Computed values

## ordered Ga₂CS₀.₅Se₀.₅ [I4̄]
GGA-PBEsol results
remark: doubtful: two programs disagree under PBEsol
Poisson's ratio from the Hill-averaged bulk and shear moduli: 0.254

## rutile SnO₂ [P4₂/mnm]
PBEsol+D3(BJ)-ATM+SOC results
softest optical mode frequency at q = 0 (negative if unstable): 93.74 cm^-1

## MgGa₂HfO₆ [R3]
r2SCAN+D3(BJ) results
average volume per atom: 10.4 Å3/atom

## Rb₂NaInI₄ [P2/m], -0.75% equibiaxial strain in (100)
r2SCAN meta-GGA results
distance from rubidium to the furthest atom in its first coordination sphere: 3.726 Å
ε⊥ (normal to the (100) plane): 0.896 %

## In₃S₂ [C2/m]
N12 results
electronic density of states near the Fermi level (within about 0.4 eV): 0.196 states/eV per atom

## Ca₂Au [Cmce]
r2SCAN+SOC results
average volume per atom: 34.0 Å3/atom

## ordered Sn₀.₂Ge₀.₁Si₀.₇ [R3m]
r2SCAN+rVV10 results
calculated minimum direct band gap: 0.455 eV

## NaBiOTe [P4/nmm]
HISS+SOC results
CBM effective mass: 0.20 m0

## Ti₃NbZn₂ [P4/mmm]
HSEsol results
electronic density of states near the Fermi level (within about 0.2 eV): 0.834 states/eV per atom

## CsVOCl₄ [C2]
N12-SX results
calculated band gap: 2.59 eV

## BaSrCuAs2 [Cmc21]
GGA-PBEsol results
ρ: 5.393 g cm⁻³
mean nearest-neighbour distance: 2.731 Å
cell length a: 4.330 Å
b-axis length: 16.53 Å
unit-cell parameter c: 7.543 Å
⟨dNN⟩ (Cu site, 4-fold coordination): 2.556 Å

## BaSr₂HfSn₂O₉ [P3m1]
G0W0+BSE results
index of refraction n at a wavelength of 589 nm accounting for electron-hole attraction: 2.049

## Y3Sc2GaN6 [C2/m]
HSE06 hybrid DFT results
average volume per atom: 12.7 Å3/atom

## ScY2Ga2N5 [R3m]
MACE-MPA-0 (machine-learned potential) results
average volume per atom: 15.1 Å3/atom

## Ba2N2Te [C2/m]
rev-vdW-DF2 results
electronic density of states near the Fermi level (within about 0.2 eV): 0.481 states/eV per atom

## ZnAl2SnO6 [P-3m1]
vdW-DF2 results
softest optical mode frequency at q = 0 (negative if unstable): 50.67 cm^-1